Simulation summary

SevenNet-0 (machine-learned potential) run on Ba3OSe2 (space group P-3m1) finished: elastic constant C11 = 53.78 GPa, elastic constant C12 = 50.53 GPa, elastic constant C13 = 29.10 GPa, elastic constant C33 = 55.51 GPa, elastic constant C44 = 20.91 GPa
mBJ run on HSbS2 (space group C2/m), +0.8% biaxial strain in the (010) plane finished: theoretical smallest direct gap = 2.019 eV